When a 2D sheet of Ga3Au3Se4Te2 (lattice fixed to that of In3Ga3Se4Te2) is calculated with r2SCAN meta-GGA, the density of states within about 0.2 eV of the Fermi level is 0.263 states/eV per atom.

When NbSnS2Se2 (space group C2/m) (+4.5% shear strain between [010] and [001]) is calculated with HSE06+D3(BJ), the density of states within about 0.2 eV of the Fermi level is 0.320 states/eV per atom, the energy relative to the unstrained cell is 6.269 meV/atom and the shear stress is 2.045 GPa.

When GaCo3 (space group #221) (biaxially strained by +1% in the (001) plane) is calculated with DFT (PBEsol), the density of states within about 0.2 eV of the Fermi level is 1.605 states/eV per atom, the mean Fermi velocity is 1.483 10⁵ m/s, the spin polarisation near the Fermi level is -83.69 %, the largest spin moment on one atom is 1.402 μB, the magnetocrystalline anisotropy (positive for an easy axis) is -0.002 meV/atom and the magnetocrystalline anisotropy per volume (positive for an easy axis) is -0.030 MJ/m³.

We ran DFT (PBEsol) on NiSn2Bi (space group P21/m) and found that its density of states within about 0.2 eV of the Fermi level is 0.553 states/eV per atom.